Calculated properties

Al1 In4 Sb5 (I-4m2), +0.75% shear strain between [110] and [001]
functional: PET-OMat-S+D3(BJ) (machine-learned potential)
remark: without LO-TO splitting
maximum zone-center phonon frequency (no LO-TO splitting): 303 1/cm

Hf3 S8 Zr1 (Pm)
functional: rVV10
heat of formation: -1.7 eV per atom

Cs1 Rb2 Se4 Ta1 (I-42m)
functional: r2SCAN meta-GGA
theoretical density: 4.365 g cm⁻³
average nearest-neighbor distance ⟨dNN⟩: 2.804 Å
lattice parameter along the a axis: 8.356 Å
length of lattice vector c: 8.726 Å
average distance from the Se site to the atoms in its nearest-neighbour shell: 2.410 Å

Ir4 Sc1 Sr1 (F-43m)
functional: PET-OMat-S (machine-learned potential)
incompressibility: 176 GPa